First-principles data

| Compound | Space group | Method | Harmonic average of the effective mass of holes over crystal directions [m₀] |
|---|---|---|---|
| PbGeO2 | P4/nmm | DFT-LDA | 1.256 |